reaction AlH(CH3CH(CH3)O)* → Al(CH3CH(CH3)O)* + H* on Al-terminated Al3Ti(110) by rev-vdW-DF2 => Al-H distance in the transition state (breaking bond) 2.57 Å, magnitude of the transition state's imaginary frequency (rigid slab) 341 cm-1, net Bader charge on the adsorbate in the transition state -0.86 e, zero-point correction to the forward barrier -0.06 eV
the reaction AlH3Cl* → AlH2Cl* + H* on Al/Ir-terminated IrAl(110) by rev-vdW-DF2 (remark: the barrier may be too low, as DFT didn't follow the whole path) => Al-H distance in the transition state (breaking bond) 2.85 Å, magnitude of the transition state's imaginary frequency (rigid slab) 329 cm-1, net Bader charge on the adsorbate in the transition state 0.14 e, zero-point correction to the forward barrier -0.05 eV